| Compound | Symmetry | Case | Functional | Remark | Result |
|---|---|---|---|---|---|
| O7 Se1 Te2 | #31 | Cu$_{\mathrm{i}}$ center, μ$_{i}$ fixed by the host's decomposition phases | r2SCAN+rVV10 with HSE06 band edges | further charges may be stable | defect formation energy at the valence band maximum (q = +1) -0.26 eV |
| Im-3m Fe(110) on R3m GeTe(11-20) | - | - | r2SCAN+rVV10 with HSE06 band edges | this method failed a lab check: a barrier's change between two metals on one substrate | p-type SBH -0.12 eV |